Calculated properties

formula; symmetry; theory; permittivity at 633 nm (ε1); permittivity at 633 nm (ε2)
AuGa5; C2/m; DFT (r2SCAN); -27; 38
La2Ir4AgGe3; P-4m2; DFT (r2SCAN); 0.45; 21
monoclinic Y6TeSe5; C2/m, no. 12; r2SCAN+rVV10; -5.4; 3.8
gamma-titanium monohydride; P42/mmc, no. 131; DFT (r2SCAN); 3.9; 18